Computed values

When Sr2EuSe3 (P-3m1) is calculated with r2SCAN+rVV10, the magnetisation is 0.46 T and the spin polarisation at Fermi level is 98 %.